{"compound": "MgIr2Al", "space_group": "Fm-3m", "method": "MACE-MPA-0 (machine-learned potential)", "remark": "without LO-TO splitting", "ω_max(Γ) [cm^-1]": 336}
{"compound": "Ga2AlSb3", "space_group": "P3m1", "system": "+2% (10-10) biaxial strain, out-of-plane dimension fixed", "method": "PET-MAD-S 1.6 (machine-learned potential)", "remark": "without LO-TO splitting", "ω_max(Γ) [cm^-1]": 314}